According to rev-vdW-DF2//r2SCAN+rVV10, the reaction O-H* + HfCl4 → O-HfCl3* + HCl on hydroxylated rutile SnO2(110) surface, terminal OH density 4.7 nm⁻² and bridging OH density 4.7 nm⁻² (1.29 nm² periodic slab model) (remark: not checked against measurements; sensitive to the slab's thickness) has a reaction energy before product desorption, relative to the separated reactants of -0.86 eV, a reaction energy from the separated reactants to the separated products of -0.49 eV and a ΔE_des (gaseous product) of 0.37 eV.
According to optB88-vdW//r2SCAN+rVV10, the reaction [C4H9S]* + TiBr4 → Br* + [C4H9S]TiBr3 at a full inhibitor layer of butanethiol (bound by BuSH → C4H9S* + ½ H2; 5.6 per nm²), less one molecule per cell, on bare TiN(100) (1.78 nm² cell) (remark: not checked against measurements; in the adsorbed product the ligand only bridges to the surface; other bonds change too; the reference layer relaxed to a lower form) has a reaction energy before product desorption, relative to the separated reactants of -0.31 eV.
At the transition-state theory on rev-vdW-DF2//r2SCAN+rVV10 level, the reaction HfCp(NMe2)3 → C11H22HfN3* + H* (by C-H scission; HfCp(NMe2)3 = (cyclopentadienyl)tris(dimethylamido)hafnium) at a full inhibitor layer of butyltrihydroxysilane (bound by Si(nBu)(OH)3 → SiC4H11O3* + ½ H2; 5.4 per nm²), less one molecule per cell, on bare Cu(111) (1.48 nm² cell, gas at 10 Pa) (remark: not checked against measurements; a surface atom is drawn up, over an unknown barrier; from a constrained structure, not a true saddle; the final products' energy is unknown; the inhibitors move aside, over an unknown barrier; the reference layer relaxed to a lower form; with estimated vibrations) shows a log₁₀ of the net reaction rate per surface site (s⁻¹) at 150 °C, side reactions ignored of -39.8, a log₁₀ of the net reaction rate per surface site (s⁻¹) at 250 °C, side reactions ignored of -32.7 and a log₁₀ of the net reaction rate per surface site (s⁻¹) at 350 °C, side reactions ignored of -27.8.
According to HSE06-D3(BJ)//r2SCAN+rVV10, the reaction [C2H4S2]H* + Hf(NMe2)4 → [C2H4S2]Hf(NMe2)3* + HNMe2 (Hf(NMe2)4 = tetrakis(dimethylamido)hafnium) at a full inhibitor layer of 1,2-ethanedithiol (bound by ethanedithiol + NH2* → C2H5S2* + NH3; 3.4 per nm²), less one molecule per cell, on amorphous Si3N4 with 4.3 NH2 and 4.3 NH per nm² (1.16 nm² cell) (remark: not checked against measurements; its edge-sharing tetrahedra may be unusually reactive; one patch of a glass that a learned potential made; the reference layer relaxed to a lower form; the slab has a lower form) has an ETS relative to the separated reactants of -0.76 eV, a reaction barrier from the adsorbed state of 0.27 eV, a reaction energy before product desorption, relative to the separated reactants of -1.76 eV and a reaction energy from the separated reactants to the separated products of -1.26 eV.
At the transition-state theory on ωB97M-V//r2SCAN+rVV10 level, (cyclopentadienyl)indium adsorbed on a full inhibitor layer of (dimethylamino)trimethylsilane (bound by SiMe3(NMe2) + H* → SiC3H9* + C2H7N; 2.5 per nm²) on amorphous HfO2 with 6.7 OH per nm² (1.19 nm² cell, gas at 10 Pa) (remark: not checked against measurements; one patch of a glass that a learned potential made; with estimated vibrations) shows a log10 of the fractional coverage of physisorbed or chemisorbed intact molecules in equilibrium with the gas at 250 °C, not counting reactions of -5.5.
According to transition-state theory on ωB97M-V//r2SCAN+rVV10, the reaction O-H* + InCp → O-In* + CpH (InCp = (cyclopentadienyl)indium) at a full inhibitor layer of (dimethylamino)trimethylsilane (bound by SiMe3(NMe2) + H* → SiC3H9* + C2H7N; 2.7 per nm²) on a-Al2O3 (7.2 OH/nm²) (lateral cell area 1.11 nm², under 10 Pa of gas) (remark: not checked against measurements; one patch of a glass that a learned potential made; the slab has a lower form; with estimated vibrations) has a log₁₀ of the net reaction rate per surface site (s⁻¹) at 150 °C, side reactions ignored of -3.1, a log₁₀ of the net reaction rate per surface site (s⁻¹) at 250 °C, side reactions ignored of -2.5 and a log₁₀ of the net reaction rate per surface site (s⁻¹) at 350 °C, side reactions ignored of -2.0.
At the transition-state theory on rev-vdW-DF2//r2SCAN+rVV10 level, tetrakis(dimethylamido)hafnium adsorbed on a full inhibitor layer of butanethiol (bound by BuSH → C4H9S* + H*; 2.5 per nm²) on clean (100) surface of TiC (1.21 nm² periodic slab model) (remark: not checked against measurements; with estimated vibrations) shows an Arrhenius desorption activation energy of the intact molecule at 250 °C of 0.70 eV, a lg(k_des/s⁻¹), molecular desorption, T = 150 °C of 10.7 and a lg(k_des/s⁻¹), molecular desorption, T = 250 °C of 12.3.
At the optB88-vdW//r2SCAN+rVV10 level, the reaction Ta(NMe2)5 → C10H29N5Ta* + H* (by C-H scission; Ta(NMe2)5 = pentakis(dimethylamido)tantalum) on native-oxide model for ruthenium consisting of a disordered RuO2 layer on Ru(0001) with 3.8 OH per square nanometre (1.57 nm² periodic slab model) (remark: not checked against measurements; its electronic state is in doubt; one patch of a glass that a learned potential made; other bonds change too) shows a reaction energy before product desorption, relative to the separated reactants of -1.57 eV.